Computed values

With LAK on r2SCAN geometries, we obtain for an O atom (bonded to 1 In and 2 Ga; 2.82 Å from the defect) at interstitial H (charge -1; as H on metal; nearest metals Zn at 1.8 Å, In at 1.9 Å, Ga at 2.7 Å, In at 3.2 Å and Ga at 3.2 Å) in amorphous In-Ga-Zn oxide (In:Ga:Zn = 1:3:2) (remark: such values missed their lab check; a learned potential made the glass; usually not the lowest form at this charge) a ¹⁷O C_Q of -4.92 MHz.